Simulation summary

compound  symmetry  case  functional  remark  result
ZrNbO4  P21/m  -  DFT-PBE  doubtful  density of states within about 0.4 eV of the Fermi level 0.541 states/eV per atom
TiTaNbC$_{3}$  P3m1  -  DFT-PBE  -  density of states within about 0.4 eV of the Fermi level 0.317 states/eV per atom
filled skutterudite CaOs4Sb12  Im-3  -  DFT-r2SCAN  -  density of states within about 0.4 eV of the Fermi level 0.512 states/eV per atom
tantalum carbide (TaC)  P3m1  -  rev-vdW-DF2  -  density of states within about 0.4 eV of the Fermi level 0.405 states/eV per atom
Ge3Si5C5Sn3  P3m1  -  DFT (LDA)  -  density of states within about 0.4 eV of the Fermi level 0.164 states/eV per atom
SnSi$_{5}$C$_{3}$Ge$_{3}$  P3m1  +1% uniaxial strain along [0001]  PBEsol+D3(BJ)  -  density of states within about 0.4 eV of the Fermi level 0.144 states/eV per atom
MnFe2  C2/m  +1.5% biaxial strain in the (001) plane  DFT-PBEsol  -  density of states within about 0.4 eV of the Fermi level 1.183 states/eV per atom; largest spin moment on one atom 1.532 μB; mean in-plane stress, positive in tension 7.555 GPa
Mo$_{3}$VS$_{8}$  Imm2  +1.5% shear strain between [100] and [001]  GFN1-xTB (tight binding)  -  density of states within about 0.4 eV of the Fermi level 0.418 states/eV per atom
niobium dioxide (NbO$_{2}$)  C2/m  +2.25% biaxial strain in the (001) plane, other dimensions held  WC  doubtful: the average over energy may be far from the value at the Fermi level itself, and can even change the other way  density of states within about 0.4 eV of the Fermi level 0.336 states/eV per atom
CoPd$_{3}$Si$_{8}$  Cmmm  -  LAK  -  density of states within about 0.4 eV of the Fermi level 0.216 states/eV per atom
In2Al4N5P  P3m1  -1% biaxial strain in the (0001) plane  DFT-PBE  -  density of states within about 0.4 eV of the Fermi level 0.049 states/eV per atom
TiHf$_{2}$NbO$_{8}$  Cmm2  -  WC  -  density of states within about 0.4 eV of the Fermi level 0.398 states/eV per atom; spin polarisation near the Fermi level 52.37 %; largest spin moment on one atom 0.455 μB
TiIr$_{3}$O$_{8}$  P2/m  +2% uniaxial strain along [001]  vdW-DF2  -  density of states within about 0.4 eV of the Fermi level 0.457 states/eV per atom; energy relative to the unstrained cell 1.522 meV/atom; uniaxial stress, positive in tension 2.047 GPa
HfVO4  I41md  -  DFT-PBE  -  density of states within about 0.4 eV of the Fermi level 0.369 states/eV per atom; spin polarisation near the Fermi level 97.62 %; shear modulus (Hill average) 97.58 GPa; Young's modulus (Hill average) 252.4 GPa; elastic constant C11 407.5 GPa; elastic constant C12 31.39 GPa
NbRu$_{11}$  R32  -  DFT-PBEsol  -  density of states within about 0.4 eV of the Fermi level 0.943 states/eV per atom
V10Sn3Si3  P-62m  -3.6% biaxial strain in the (10-10) plane  DFT-PBEsol  -  density of states within about 0.4 eV of the Fermi level 0.778 states/eV per atom; energy relative to the unstrained cell 19.41 meV/atom; mean in-plane stress, positive in tension -8.425 GPa
WMo$_{2}$N$_{3}$  P6$_{3}$/mmc  at 2.5 GPa  DFT-r2SCAN  -  density of states within about 0.4 eV of the Fermi level 0.444 states/eV per atom
HfTi$_{2}$Nb$_{3}$N$_{6}$  C2/m  +2% uniaxial strain along [001]  DFT-r2SCAN  -  density of states within about 0.4 eV of the Fermi level 0.414 states/eV per atom
MoVTi$_{2}$Se$_{8}$  P2/m  -  DFT-r2SCAN  -  density of states within about 0.4 eV of the Fermi level 0.427 states/eV per atom; spin polarisation near the Fermi level 32.13 %; largest spin moment on one atom 1.432 μB
Ti$_{4}$CoAl$_{7}$  Imm2  -3% biaxial strain in the (001) plane  AM05  -  density of states within about 0.4 eV of the Fermi level 0.560 states/eV per atom; energy relative to the unstrained cell 22.22 meV/atom; mean in-plane stress, positive in tension -8.584 GPa
BaSrO20  P422  +2% uniaxial strain along [110], other dimensions held  PBE+D3(BJ)  -  density of states within about 0.4 eV of the Fermi level 0.611 states/eV per atom; energy relative to the unstrained cell 0.369 meV/atom; uniaxial stress, positive in tension 0.974 GPa
Sn$_{2}$CGe  Cm  -  DFT-PBE  -  density of states within about 0.4 eV of the Fermi level 0.188 states/eV per atom
AuCo2Sn  P-6m2  spins ferromagnetic  DFT-PBEsol  -  density of states within about 0.4 eV of the Fermi level 1.124 states/eV per atom; spin polarisation near the Fermi level -57.86 %; largest spin moment on one atom 1.215 μB
ZrTa$_{3}$Nb$_{4}$N$_{8}$  P3m1  -0.75% biaxial strain in the (0001) plane  WC  -  density of states within about 0.4 eV of the Fermi level 0.232 states/eV per atom
HfZr$_{2}$NbO$_{8}$  Pmm2  -  DFT-PBE  doubtful  density of states within about 0.4 eV of the Fermi level 0.257 states/eV per atom
Ta2W2Se7Te  P1  +0.8% uniaxial strain along [001]  rev-vdW-DF2  doubtful: the cells may differ in a second way, such as a distortion that only some of them made, so their differences needn't come from the stated change  density of states within about 0.4 eV of the Fermi level 0.474 states/eV per atom
Cd$_{3}$Mn$_{2}$Te$_{5}$  R$\bar{3}$m  spins ferromagnetic  RPBE  -  density of states within about 0.4 eV of the Fermi level 0.318 states/eV per atom; spin polarisation near the Fermi level 39.25 %; largest spin moment on one atom 4.338 μB
NbTi$_{3}$O$_{8}$  Pmm2  +4.5% biaxial strain in the (100) plane, other dimensions held  DFT-PBEsol  -  density of states within about 0.4 eV of the Fermi level 0.556 states/eV per atom; energy relative to the unstrained cell 54.33 meV/atom; mean in-plane stress, positive in tension 10.38 GPa
FeCo$_{2}$S$_{4}$  Fd$\bar{3}$m  -  optB86b-vdW  -  density of states within about 0.4 eV of the Fermi level 0.678 states/eV per atom
Nb$_{3}$Si  P4$_{2}$/n  on the lattice of Zr3Si  DFT-r2SCAN  -  density of states within about 0.4 eV of the Fermi level 0.806 states/eV per atom
Ca$_{2}$Cu$_{6}$P$_{5}$  I4/mmm  -1% biaxial strain in the (001) plane  PBE+D3(BJ)  -  density of states within about 0.4 eV of the Fermi level 0.212 states/eV per atom
Sc2CuGa8  P4/mmm  -  r2SCAN+SOC  -  density of states within about 0.4 eV of the Fermi level 0.354 states/eV per atom